OH-terminated α-cristobalite SiO$_2$(101) with 4.9 single Si-OH groups per nm², band of the Si-O stretch of OH bonded to Si (2 modes per cell) at the reacting site after the step O-HfI3* + NH3 → O-HfI2(NH2)* + HI (earlier: HfI4 binds at O-H and loses I as HI), 1.6 nm² cell by r²SCAN+rVV10 (remark: such values missed their lab check in r2SCAN+rVV10; the product may have lower forms) -> intensity-weighted ⟨ν̃_harm⟩ 973 cm^-1, harmonic vibrational frequency upon H-to-D isotopic substitution 964 cm^-1